DFT results

Carbon substituting for nitrogen adjacent to arsenic substituting for nitrogen in wurtzite GaN (space group #186) was studied in HSE06 hybrid DFT (remark: the host may rearrange around C_N(+3)), where its E$_{bind}$ (E$_{F}$ at the VBM, positive means attraction) equals 1.21 eV.

Within HSE06 hybrid DFT, zirconium substituting for gallium adjacent to aluminum substituting for gallium in β-Ga$_{2}$O$_{3}$ is found to have a μ$_{spin}$(q = +1) of 0 Bohr magnetons.

Within r2SCAN meta-GGA, the (010) surface of Cu2GeO3 (space group Cc) (ending in O over Cu) is found to have a specific surface energy of 0.1 J/m².

Within r2SCAN+rVV10 with HSE06 band edges, F on S's site in MgHgCd2S4 (space group I-42m) (in the growth that favours it most) is found to have a charge-state +1 formation energy (E$_{F}$ at the VB maximum) of 0.36 eV and a charge-state -1 formation energy (E$_{F}$ at the VB maximum) of 3.79 eV.